DFT results

formula; symmetry; theory; electron effective mass [m_e]
ordered Mg0.2Cd0.2Zn0.6Se; Imm2; DFT (r2SCAN); 0.14